MoTcO4Cl2 (space group P21/m) by r2SCAN+rVV10 → heat of formation -1.7 eV per atom